gaseous RhBr3, name: rhodium tribromide
functional: B2GP-PLYP-D3(BJ)//ωB97X-D3(BJ)
remark: not checked against measurements; a ground state's spin is unsure; spin-contaminated
vertical electron affinity (VEA): 2.70 eV

gaseous MoCl(NCMe), name: (acetonitrile)chloromolybdenum
functional: CCSD(T)//ωB97X-D3(BJ)
remark: not checked against measurements; a ground state's spin is unsure; spin-contaminated
vertical electron affinity (VEA): 0.37 eV

gaseous Ru(OH), name: hydroxoruthenium
functional: B2GP-PLYP-D3(BJ)//ωB97X-D3(BJ)
remark: not checked against measurements; not a one-electron transition, so may not be a spectrum's first strong band
vertical electron affinity (VEA): 0.88 eV

gaseous RhCl2Br, name: bromodichlororhodium
functional: CCSD(T)//ωB97X-D3(BJ)
remark: not checked against measurements; a ground state's spin is unsure; spin-contaminated
vertical electron affinity (VEA): 2.94 eV

gaseous SiOI2, name: diiodooxosilicon
functional: PBE0-D3(BJ)//ωB97X-D3(BJ)
remark: not checked against measurements
vertical electron affinity (VEA): 0.95 eV
EA_ad: 2.27 eV
first VDE of the corresponding monoanion: 3.16 eV

gaseous SnHI3, name: hydridotriiodotin
functional: B2GP-PLYP-D3(BJ)//ωB97X-D3(BJ)
remark: not checked against measurements; probably a little low, as the bonds to iodine come out too short
vertical electron affinity (VEA): 1.10 eV
first VDE of the corresponding monoanion: 2.86 eV

gaseous MnO2, name: manganese dioxide
functional: CCSD(T)//ωB97X-D3(BJ)
remark: not checked against measurements; spin-contaminated
vertical electron affinity (VEA): 1.93 eV
EA_ad: 2.25 eV

gaseous CF2BrI, name: bromodifluoroiodomethane
functional: ωB97M-V//ωB97X-D3(BJ)
remark: not checked against measurements
vertical electron affinity (VEA): 0.31 eV
EA_ad: 1.50 eV
first VDE of the corresponding monoanion: 2.84 eV

gaseous CuH(hfac), name: (hexafluoroacetylacetonato)hydridocopper
functional: ωB97M-V//ωB97X-D3(BJ)
remark: not checked against measurements; the double hybrid and the other functionals disagree
vertical electron affinity (VEA): 2.39 eV
EA_ad: 2.91 eV
first VDE of the corresponding monoanion: 3.54 eV

gaseous MnCl(CO)4, name: tetracarbonylchloromanganese
functional: B2GP-PLYP-D3(BJ)//ωB97X-D3(BJ)
remark: not checked against measurements; spin-contaminated
vertical electron affinity (VEA): 1.34 eV
EA_ad: 1.92 eV
first VDE of the corresponding monoanion: 2.13 eV

gaseous NiCp, name: (cyclopentadienyl)nickel
functional: ωB97M-V//ωB97X-D3(BJ)
remark: not checked against measurements
vertical electron affinity (VEA): 0.50 eV

gaseous PtO, name: platinum monoxide
functional: PBE0-D3(BJ)//ωB97X-D3(BJ)
remark: not checked against measurements; includes a large, rough spin-orbit shift
vertical electron affinity (VEA): 2.07 eV
EA_ad: 2.08 eV
first VDE of the corresponding monoanion: 2.15 eV

gaseous CCl2BrI, name: bromodichloroiodomethane
functional: CCSD(T)//ωB97X-D3(BJ)
remark: not checked against measurements
vertical electron affinity (VEA): 0.73 eV
EA_ad: 1.73 eV

gaseous Ta(NMe2), name: (dimethylamido)tantalum
functional: B2GP-PLYP-D3(BJ)//ωB97X-D3(BJ)
remark: not checked against measurements; spin-contaminated
vertical electron affinity (VEA): 0.01 eV
EA_ad: 0.08 eV
first VDE of the corresponding monoanion: 0.16 eV

gaseous NiCpH, name: (cyclopentadienyl)hydridonickel
functional: ωB97M-V//ωB97X-D3(BJ)
remark: not checked against measurements; the double hybrid and the other functionals disagree
vertical electron affinity (VEA): 1.05 eV
EA_ad: 1.29 eV

gaseous PtCl, name: platinum monochloride
functional: ωB97M-V//ωB97X-D3(BJ)
remark: not checked against measurements; unsure, as CCSD(T) disagrees; includes a large, rough spin-orbit shift
vertical electron affinity (VEA): 2.02 eV
EA_ad: 2.03 eV
first VDE of the corresponding monoanion: 2.04 eV